Calculated properties

When a substitutional Hf impurity at the Ti site in rhombohedral Ti₂Co₃Ni (#166) (1-in-8 replacement) is calculated with hybrid DFT (HSE06) (remark: doubtful: it includes the strain energy of another functional's geometry), the substitution energy is -10.17 eV.

When a substitutional Li impurity at the Zn site in cubic Cd₃ZnSe₄ (#215) (1-in-4 replacement) is calculated with DFT (LDA), the substitution energy is -0.17 eV.

We ran r2SCAN+D3(BJ) on Sn substituting for Bi (14-fold site) in Sr8Bi4OF2 (I4/mmm) (1 in 8) and found that its substitution energy is 1.63 eV.

We ran DFT (LDA) on I substituting for Te (site 3 of 6) in CdZn3STe3 (Pm) (1 in 12) and found that its substitution energy is 0.63 eV.

We ran PET-OMat-S (machine-learned potential) on a substitutional B impurity at the Si site in orthorhombic Cu₂FeSiS₄ (#31) (1-in-4 replacement) and found that its substitution energy is 0.74 eV.

When Zr substituting for Y in Y2TaPt9 (P4/mmm) (1 in 4) is calculated with DFT (r2SCAN), the substitution energy is -0.08 eV.

We ran MACE-MPA-0 (machine-learned potential) on a substitutional As impurity at the Se site (4-fold site) in orthorhombic CuBiSe₂ (#62) (1-in-16 replacement) and found that its substitution energy is 0.88 eV.

We ran DFT-PBEsol on Zr substituting for Y (next to 12 Si) in Y2PtSi3 (P6/mmm) (1 in 8) (remark: doubtful) and found that its substitution energy is 0.78 eV.

We ran DFT (r2SCAN) on a substitutional Hg impurity at the Ga site (site 2 of 2) in tetragonal MgZrGa₆ (#123) (1-in-24 replacement) and found that its substitution energy is 0.46 eV.

We ran DFT (r2SCAN) on W substituting for Ti (site 2 of 3) in Ti4Mo3Al9 (P4/mmm) (1 in 8) and found that its substitution energy is 1.13 eV.

We ran optB88-vdW on Mg substituting for Zn (site 2 of 2) in Zn3Sn2O7 (Cmc21) (1 in 12) (remark: doubtful: it includes the strain energy of another functional's geometry) and found that its substitution energy is -2.81 eV.

We ran hybrid DFT (HSE06) on a substitutional Mn impurity at the Ge site in hexagonal Ti₅Ge₃ (#193) (1-in-12 replacement) and found that its substitution energy is 4.17 eV.

When a substitutional S impurity at the Te site in rhombohedral Cu₃NbSe₃Te (#160) (1-in-4 replacement) is calculated with hybrid DFT (HSE06) (remark: doubtful: it includes the strain energy of another functional's geometry), the substitution energy is -0.57 eV.

We ran r2SCAN+rVV10 on a substitutional Cd impurity at the Ga site (site 4 of 4) in rhombohedral InGa₄Al₃Sb₈ (#160) (1-in-16 replacement) and found that its substitution energy is 0.72 eV.

We ran MACE-MPA-0 (machine-learned potential) on a substitutional Ni impurity at the Pt site in tetragonal MgTiIrPt (#119) (1-in-8 replacement) and found that its substitution energy is 1.19 eV.

We ran r2SCAN+rVV10 on Ni substituting for Al (next to 2 Al and 10 Pt) in Pt5Al3 (Pbam) (1 in 12) and found that its substitution energy is 1.99 eV.